Computed values

r2SCAN meta-GGA gives N trapped at a vacancy in cubic V (vanadium metal) (Im3̄m) (N coordinated by 5 V) (remark: run without spin, though r2SCAN would give the crystal moments) a shortest N-V distance of 1.94 Å and a distance of N from the nearest ideal V site (a vacated one) of 1.47 Å.